First-principles data

* (110) TiRhAs surface (No. 216), 8.2-Å-thick slab: HSE06 ionization potential (IP) 4.38 eV
* Al2NP (Pmc21), (110) surface, 9.0 Å film: LDA ionization potential (IP) 5.52 eV
* (010) ScInZnSe3 surface (No. 11), 7.8-Å-thick slab: TPSS ionization potential (IP) 4.89 eV
* Y2O3 (yttrium sesquioxide), (001)-oriented slab, ~13 Å thick: HSE06 ionization potential (IP) 4.73 eV
* (110) half-Heusler NaCdAs surface, 4.6-Å-thick slab: HSE06 ionization potential (IP) 3.73 eV
* (11-20) B8 baria surface, 15.0-Å-thick slab: optB86b-vdW ionization potential (IP) 2.36 eV; vs measured: BaO (Fm-3m): ionisation energy 5 eV (photoemission threshold)
* Ca2SnO4 (dicalcium stannate) (No. 55), (100) slab, 11.5-Å-thick slab: r²SCAN ionization potential (IP) 5.79 eV
* CoPTe (Pca21), (100) surface, 11.6 Å film: mBEEF ionization potential (IP) 5.12 eV
* (110) CsClF surface (No. 139), 9.0-Å-thick slab: vdW-DF2 ionization potential (IP) 6.13 eV
* MgCd4S5 (I-4m2), (100) surface, 4.1 Å film: r²SCAN ionization potential (IP) 6.27 eV
* Bi2Se2Te, S_Se (6-fold site) in a sheet, on 1 of 14 sublattice sites: r²SCAN (remark: doubtful) ionization potential (IP) 5.69 eV
* CuPt-ordered InGaSb2 (R3m), (11-20) surface, 8.9 Å film: r²SCAN ionization potential (IP) 4.79 eV
* (11-20) RbScS2 surface (No. 166), 7.6-Å-thick slab: LDA ionization potential (IP) 4.75 eV
* (001) iron metagermanate clinopyroxene surface (No. 15), 10.0-Å-thick slab: r²SCAN ionization potential (IP) 4.61 eV
* Ta2S3, (110)-oriented slab, t ≈ 11 Å, outermost Ta atoms replaced with V: r²SCAN ionization potential (IP) 3.49 eV
* KMnO4 (permanganate of potash) (No. 62), (001) slab, 7.4-Å-thick slab: r²SCAN ionization potential (IP) 7.95 eV
* (010) GaAlNSb surface (No. 9), 11.2-Å-thick slab: HISS+SOC ionization potential (IP) 4.99 eV
* Pb2CdSnTe4 (R3m), (11-20) surface, 11.2 Å film: HISS ionization potential (IP) 5.16 eV
* Al2CS (I-42d), (110) surface, 10.6 Å film: HSE06 ionization potential (IP) 5.71 eV
* Ce2S3 (cerous sulfide), (001)-oriented slab, ~8 Å thick: HSE06 ionization potential (IP) 5.33 eV
* Rb2NiSb2, (100)-oriented slab, film thickness ~7 Å, plane indexed on the ordered lattice: HLE16 ionization potential (IP) 2.93 eV
* GdNbO4 (gadolinium orthoniobate) (No. 88), (101) slab, 14.2-Å-thick slab: HISS ionization potential (IP) 6.93 eV
* (11-20) LiBeAs surface (No. 186), 7.7-Å-thick slab: EV93 ionization potential (IP) 3.62 eV
* YPSe4, Sb substituting for P in a sheet, 1 in 6: PBEsol ionization potential (IP) 5.96 eV